(001) cubic cadmium hexafluorozirconate surface [Fm-3m], 4.2 Å thick | HSE06 | calculated band gap 6.6 eV